crystal, space group, case, functional, remark, result
HfN, Fm-3m, Mn migration by the interstitial mechanism, r2SCAN meta-GGA, -, net Bader charge of the Mn atom in the transition state 0.53 e; transition-state manganese magnetic moment 1.73 μB; V_rel (saddle point) 17.0 Å³; d_min(Mn-N) at the TS 1.97 Å; d_min(Mn-Hf) at the TS 2.22 Å
lone Mn atom on a free-standing graphene sheet with a 555777-type double vacancy, -, at its landing site, r2SCAN+rVV10, -, electrons lost by Mn according to Bader charge analysis 0.67 e; Hirshfeld magnetic moment of Mn 5.59 μB; net spin moment 5.99 μB; shortest Mn-C distance 2.33 Å
InN, P63mc, "manganese on an indium site at an I1-type (0001) stacking fault, net charge -1 e", r2SCAN meta-GGA, the charge may not stay on the guest, "manganese Bader net charge at the nearest site to the fault plane 1.39 e; distance between manganese and its closest atom, for Mn on the site nearest the fault plane 2.079 Å; Bader charge of Mn far from the fault 1.39 e; distance between Mn and its closest neighboring atom, far from the fault 2.069 Å"
one Mn atom on free-standing monolayer h-BN with a single B vacancy whose 3 rim atoms are replaced by O, -, at its landing site, r2SCAN+rVV10, -, electrons lost by Mn according to Bader charge analysis 0.12 e; Hirshfeld magnetic moment of Mn 4.98 μB; net spin moment 5 μB; shortest Mn-O distance 2.66 Å
Al3Sc, Pm-3m, "Mn_Sc at the (111) SISF, 1/3[-1-12] translation across the fault plane", r2SCAN meta-GGA, -, "manganese Bader net charge at the nearest site to the fault plane 0.04 e; distance between manganese and its closest atom, for Mn on the site nearest the fault plane 2.772 Å; Bader charge of Mn far from the fault 0.07 e; distance between Mn and its closest neighboring atom, far from the fault 2.831 Å; relaxation volume far from the fault -6.6 Å³"